DFT results

1. Co₂Ir₂NiAg [Amm2], parallel spins: PBEsol (remark: doubtful) magnetic moment per atom 0.7 μB/atom
2. BaEu₂Cu₆Al₃ [C2/m], +1.2% equibiaxial strain in (010): PBEsol magnetic moment per atom 1.2 μB/atom
3. MnIr₂Sn₄ [R-3m]: vdW-DF-cx (remark: not the ground state) magnetic moment per atom 0.5 μB/atom
4. TaTi2S2Se4 [Cm], on the lattice of TaSn2S2Se4: PBEsol magnetic moment per atom 0.1 μB/atom